Formula, Space group, Method, Remark, Calculated band gap [eV]
Ag2PdAuCl8, P-1, hybrid DFT (HSE06), -, 0.00
BaMg3Cu, Pm-3m, DFT (r2SCAN), -, 0.00
ZrPd5P, P4/mmm, DFT (r2SCAN), -, 0.00
Cu2Co3O8, P-1, hybrid DFT (HSE06), -, 0.78
Li6AtBr5, C2/m, hybrid DFT (HSE06), -, 4.95
Na2BaS2, P-3m1, hybrid DFT (HSE06), -, 4.06
YMnSb3, Pbcm, hybrid DFT (HSE06), -, 0.00
SrIrO4, C2/c, GW (G₀W₀@r2SCAN), -, 1.52
Y2FeRu5B2, P4/mbm, hybrid DFT (HSE06), -, 0.00
Na2ReH9, Pnma, DFT (r2SCAN), -, 5.55
Ba2Sr4N3I3, P-3m1, hybrid DFT (HSE06), -, 1.94
brandtite (Ca2Mn(AsO4)2·2H2O), -, hybrid DFT (HSE06), -, 4.25
Cs2CaCdBi2, P-4m2, hybrid DFT (HSE06), -, 0.77
K4Mg2SnGe, Amm2, DFT (r2SCAN), -, 0.31
Sr3Ga2Si3, Cmcm, hybrid DFT (HSE06), -, 0.00
NaCaTiCl6, C2/c, hybrid DFT (HSE06), -, 2.72
BaLaAl2Ge, Cmcm, DFT (r2SCAN), -, 0.00
Li4PbCu3F12, Im-3, r2SCAN+U, -, 3.26
clinopyroxene LiCrGe2O6, P21/c, hybrid DFT (HSE06), -, 4.61
Tl3LaPu2Te6, C2/m, hybrid DFT (HSE06), -, 1.38
PbZr4S8, R-3m, r2SCAN+rVV10, -, 0.00
Am2TiO4, I4/mmm, hybrid DFT (HSE06), -, 0.21
NaTl3Mn2Br9, P-3m1, hybrid DFT (HSE06), -, 0.00
Ag5SbS4Br2, Amm2, hybrid DFT (HSE06), -, 1.66
h-TmFeO3, -, hybrid DFT (HSE06), 4f levels left out, 3.04
SrMgCo2F8, P2/m, hybrid DFT (HSE06), -, 5.19
RbTlMgCl6, P312, hybrid DFT (HSE06), -, 3.71
La3Mg, C2/m, DFT (r2SCAN), -, 0.00
CsAg2Sc3Se6, C2/m, hybrid DFT (HSE06), -, 1.83
Na6(SO4)2ClF, Fm-3m, hybrid DFT (HSE06), -, 6.72
Rb2Zr(AsO4)2, P-3, hybrid DFT (HSE06), -, 6.13
Ba4ScU3O12, C2/m, hybrid DFT (HSE06), -, 1.83